Calculated properties

C10H11BrN3O3Re (P-1) by r2SCAN+rVV10 -> EFG tensor eigenvalue V_zz for Re 20.2 ×10²¹ V/m², (V_xx − V_yy)/V_zz at the Re site 0.88, magnitude of e²qQ/h at the Re site 946 MHz, highest ν_NQR(Re) 255 MHz, EFG tensor eigenvalue V_zz for Br 26.5 ×10²¹ V/m², (V_xx − V_yy)/V_zz at the Br site 0.30
La5Zn2Sb (I4/mcm) by r2SCAN -> EFG tensor eigenvalue V_zz for Zn -3.25 ×10²¹ V/m², (V_xx − V_yy)/V_zz at the Zn site 0.70, magnitude of e²qQ/h at the Zn site 9.60 MHz, highest ν_NQR(Zn) 2.67 MHz, EFG tensor eigenvalue V_zz for Sb -14.0 ×10²¹ V/m², (V_xx − V_yy)/V_zz at the Sb site 0.00